Computed values

Compound & System & Method & Remark & IP [eV] \\
\hline
WCrO$_{6}$ & two-dimensional (2D) nanosheet & revTPSS & doubtful & 8.96 \\
In$_{2}$SeS & two-dimensional (2D) nanosheet & PBE+D4 & doubtful & 6.09 \\
AuI & two-dimensional (2D) nanosheet & LDA & doubtful: it relaxed to a cell whose proportions differ from the given one's by over 8% & 4.80 \\
PbO & two-dimensional (2D) nanosheet & r2SCAN & - & 4.79 \\
Bi$_{2}$Te$_{3}$ & two-dimensional (2D) nanosheet, +0.5% in-plane biaxial strain & MS2 & - & 5.51 \\
W$_{2}$MoS$_{4}$Se$_{2}$ & two-dimensional (2D) nanosheet, +3% in-plane biaxial strain & LDA & doubtful & 5.98 \\
GeSe & two-dimensional (2D) nanosheet, lattice fixed to that of SnSe & HSE06@PBE & - & 5.64 \\
WMoS$_{4}$ & two-dimensional (2D) nanosheet & LDA & - & 6.04 \\